1. monoclinic HfO2 in P21/c, S at the O position complexed with a Li interstitial: DFT (r2SCAN) (remark: S_O–Li_i(+5) may not be converged; a level of S_O–Li_i may be missing) metastable (+6/+5) defect level above the top of the valence band -0.40 eV, metastable (+5/+4) defect level above the top of the valence band 0.98 eV
2. AgCuCdGeSe4 in I-4, Ag on Cd's site, in the growth that favours it most: r2SCAN+rVV10 with HSE06 band edges formation energy in the 0 charge state with the Fermi level at the valence band maximum 0.70 eV, formation energy in the -1 charge state with the Fermi level at the valence band maximum 0.75 eV